How well do first-principles methods describe Ni21Sn2P6 (Fm-3m)?

Density: calculated: r²SCAN 8.25 g/cm³ | expt.: 7.996 g/cm³ (C6Cr23 type, single crystal, X-ray density)
Lattice constant a: calculated: GGA-PBE 11.1 Å | expt.: 11.112 Å (C6Cr23 type); 11.117 Å (T2, C6Cr23 type, powder, X-ray diffraction)